Simulation summary

C54 TiSi2 (Fddd), B migration by the vacancy mechanism, path: the lowest for long-range travel along one line, on Si's site, paired with a vacancy of Si / DFT (PBEsol) (remark: a rival form or path lies close; not checked against measurements) / lowest eigenvalue of the saddle-point elastic dipole tensor relative to the orientation-averaged ground state (positive for lattice expansion): -3.0 eV / middle eigenvalue of ΔP = P_saddle − ⟨P_ground state⟩, with ⟨ ⟩ the average over orientations (positive for lattice expansion): 0.0 eV / max. principal value of the migration dipole tensor, transition state minus orientational average of the ground state (> 0 for expansion): 1.5 eV
cubic scandium oxide (Ia-3, No. 206), interstitial hydrogen (H(i)) diffusion, path: the lowest for long-range travel, charge +1 / DFT (PBEsol) (remark: not checked against measurements) / lowest eigenvalue of the saddle-point elastic dipole tensor relative to the orientation-averaged ground state (positive for lattice expansion): -1.4 eV / middle eigenvalue of ΔP = P_saddle − ⟨P_ground state⟩, with ⟨ ⟩ the average over orientations (positive for lattice expansion): 0.1 eV / max. principal value of the migration dipole tensor, transition state minus orientational average of the ground state (> 0 for expansion): 4.4 eV
rhombohedral lanthanum aluminate, interstitial boron (B(i)) diffusion, path: the lowest for long-range travel within one plane, charge +3 / DFT (r2SCAN) (remark: rough, as the host's stress is far from linear; a rival form or path lies close; depends on the cell's size; not checked against measurements) / lowest eigenvalue of the saddle-point elastic dipole tensor relative to the orientation-averaged ground state (positive for lattice expansion): -11.3 eV / middle eigenvalue of ΔP = P_saddle − ⟨P_ground state⟩, with ⟨ ⟩ the average over orientations (positive for lattice expansion): 3.1 eV / max. principal value of the migration dipole tensor, transition state minus orientational average of the ground state (> 0 for expansion): 23.9 eV
zinc-blende silicon carbide, interstitial zinc (Zn(i)) diffusion, path: the lowest for long-range travel, charge +2 / hybrid DFT (HSE06) (remark: not checked against measurements) / lowest eigenvalue of the saddle-point elastic dipole tensor relative to the orientation-averaged ground state (positive for lattice expansion): -7.6 eV / middle eigenvalue of ΔP = P_saddle − ⟨P_ground state⟩, with ⟨ ⟩ the average over orientations (positive for lattice expansion): 6.2 eV / max. principal value of the migration dipole tensor, transition state minus orientational average of the ground state (> 0 for expansion): 6.2 eV
rhodium, vacancy-mediated molybdenum diffusion on the rhodium sublattice, path: the lowest for long-range travel / DFT (PBEsol) (remark: this method missed its lab check) / lowest eigenvalue of the saddle-point elastic dipole tensor relative to the orientation-averaged ground state (positive for lattice expansion): 0.0 eV / middle eigenvalue of ΔP = P_saddle − ⟨P_ground state⟩, with ⟨ ⟩ the average over orientations (positive for lattice expansion): 0.2 eV / max. principal value of the migration dipole tensor, transition state minus orientational average of the ground state (> 0 for expansion): 11.0 eV
cubic boron nitride (F-43m, No. 216), interstitial fluorine (F(i)) diffusion, path: the lowest for long-range travel, charge -1 / hybrid DFT (HSE06) (remark: depends on the cell's size; not checked against measurements) / lowest eigenvalue of the saddle-point elastic dipole tensor relative to the orientation-averaged ground state (positive for lattice expansion): -19.2 eV / middle eigenvalue of ΔP = P_saddle − ⟨P_ground state⟩, with ⟨ ⟩ the average over orientations (positive for lattice expansion): -14.2 eV / max. principal value of the migration dipole tensor, transition state minus orientational average of the ground state (> 0 for expansion): 47.3 eV
hexagonal germanium dioxide, interstitial boron (B(i)) diffusion, path: the lowest for long-range travel, charge +1 / DFT (r2SCAN) (remark: not checked against measurements) / lowest eigenvalue of the saddle-point elastic dipole tensor relative to the orientation-averaged ground state (positive for lattice expansion): -5.0 eV / middle eigenvalue of ΔP = P_saddle − ⟨P_ground state⟩, with ⟨ ⟩ the average over orientations (positive for lattice expansion): -0.8 eV / max. principal value of the migration dipole tensor, transition state minus orientational average of the ground state (> 0 for expansion): 5.8 eV
CaF2-type cobalt disilicide, vacancy-mediated titanium diffusion on the cobalt sublattice, path: the lowest for long-range travel / RPBE (remark: not checked against measurements) / lowest eigenvalue of the saddle-point elastic dipole tensor relative to the orientation-averaged ground state (positive for lattice expansion): -0.1 eV / middle eigenvalue of ΔP = P_saddle − ⟨P_ground state⟩, with ⟨ ⟩ the average over orientations (positive for lattice expansion): 9.4 eV / max. principal value of the migration dipole tensor, transition state minus orientational average of the ground state (> 0 for expansion): 12.7 eV